DFT results

When rhombohedral WMg₃O₆ (No. 148) is calculated with r2SCAN shifted to the HSE06 gap, the photon energy at which the direct absorption coefficient reaches 1 μm⁻¹ is 4.92 eV, the calculated absorption onset relative to the band gap is 0.09 eV, the photon energy at which the direct absorption coefficient reaches 10 μm⁻¹ is 5.11 eV, the 589 nm absorption coefficient due to k-conserving transitions is 0.00 per μm and the photovoltaic efficiency limit of a 0.5 μm film from direct optical transitions is 0.0 %. When rhombohedral CaSrLi₂Cl₆ (No. 146) is calculated with r2SCAN+rVV10, the calculated band gap is 6.24 eV. We ran DFT (r2SCAN) on tetragonal BiPd₄BaP₂ (No. 123) and found that its unsigned quadrupole coupling constant (QCC) of Bi is 81.1 MHz, its highest zero-field quadrupole resonance frequency of the Bi nuclei is 13.5 MHz, its EFG tensor eigenvalue Vzz for P is -1.71 ×10²¹ V/m² and its (Vxx − Vyy)/Vzz at the P site is 0.00. When tetragonal Pt₅ZrSb (No. 123) is calculated with DFT (r2SCAN), the NN Pt–Sb separation is 2.72 Å, the dNN(Pt–Pt) is 2.83 Å and the NN Zr–Pt separation is 2.83 Å. We ran hybrid DFT (HSE06) on monoclinic Fr₃S₂O₈ (No. 12) and found that its calculated direct band gap is 0.57 eV and its calculated fundamental gap including spin–orbit effects is 0.57 eV. We ran r2SCAN+rVV10 on orthorhombic BeZnI₄ (No. 23) and found that its calculated direct band gap is 3.86 eV and its calculated fundamental gap including spin–orbit effects is 3.07 eV. We ran r2SCAN+U on Ba4NiOs2O12 (R-3m) and found that its plasma frequency is 0.56 eV, its root-mean-square Fermi velocity is 0.90 ×10⁵ m/s, its product of electrical resistivity ρ and carrier mean free path λ is 151 ×10⁻¹⁶ Ω m², its lowest Drude plasma frequency is 0.54 eV, its maximum plasma frequency is 0.57 eV and its ρ × λ (best axis) is 148 ×10⁻¹⁶ Ω m². When orthorhombic SrBa₂As₄ (No. 43) is calculated with r2SCAN+rVV10, the energy above hull (E_hull) is 7 meV atom⁻¹, the cohesive energy of the solid is 3.85 eV/atom and the density ρ is 5.01 g/cc. When monoclinic Ir₃PaK₂O₁₂ (No. 5) is calculated with DFT (r2SCAN), the K 3p PDOS per atom integrated over occupied states is 6.0, the normalized first moment of the occupied K 3p projected density of states about EF is -13.09 eV, the Pa 6d PDOS per atom integrated over occupied states is 1.6, the normalized first moment of the occupied Pa 6d projected density of states about EF is -3.97 eV, the Pa 5f PDOS per atom integrated over occupied states is 1.5 and the normalized first moment of the occupied Pa 5f projected density of states about EF is -2.46 eV. When rhombohedral Hf₂CP (No. 166) is calculated with DFT (r2SCAN), the plasma frequency is 5.33 eV, the root-mean-square Fermi velocity is 7.54 ×10⁵ m/s, the product of electrical resistivity ρ and carrier mean free path λ is 13.3 ×10⁻¹⁶ Ω m², the lowest Drude plasma frequency is 3.73 eV, the maximum plasma frequency is 5.98 eV and the ρ × λ (best axis) is 10.6 ×10⁻¹⁶ Ω m². When tetragonal Ga₅MnSc (No. 123) is calculated with r2SCAN+SOC, the magnetocrystalline anisotropy constant is 0.14 MJ/m³ and the magnetocrystalline anisotropy energy is 0.10 meV per magnetic atom. When triclinic C₄H₁₂BKO₁₂Sr (No. 1) is calculated with r2SCAN+rVV10, the average volume of potassium atoms by Bader partitioning is 19.6 Å3, the average volume of strontium atoms by Bader partitioning is 16.4 Å3, the average volume of hydrogen atoms by Bader partitioning is 2.4 Å3, the average volume of boron atoms by Bader partitioning is 1.2 Å3, the average volume of carbon atoms by Bader partitioning is 5.5 Å3 and the average volume of oxygen atoms by Bader partitioning is 16.1 Å3. When Cu2AsSeS2 (Cmc21) is calculated with DFT (r2SCAN), the EFG tensor eigenvalue Vzz for Cu is 3.22 ×10²¹ V/m², the (Vxx − Vyy)/Vzz at the Cu site is 0.53, the unsigned quadrupole coupling constant (QCC) of Cu is 17.1 MHz, the highest zero-field quadrupole resonance frequency of the Cu nuclei is 8.95 MHz, the EFG tensor eigenvalue Vzz for As is -13.3 ×10²¹ V/m² and the (Vxx − Vyy)/Vzz at the As site is 0.29. When rhombohedral Al₂Pd₇Ca₃ (No. 166) is calculated with DFT (r2SCAN), the average Bader charge of Ca is 1.39 e, the average Bader charge of Pd is -1.11 e and the average Bader charge of Al is 1.79 e. When monoclinic MoOAsF₉ (No. 14) is calculated with r2SCAN+rVV10, the volume is 13.3 Å^3/atom. We ran DFT (r2SCAN) on orthorhombic AlZn₅Pd₆ (No. 71) and found that its ratio of absorption cross-section to particle volume for a small sphere suspended in water at wavelengths of 400 to 700 nm is 27 μm²/μm³ and its ratio of absorption cross-section to particle volume for a small sphere suspended in water at wavelengths of 700 to 1350 nm is 4.9 μm²/μm³.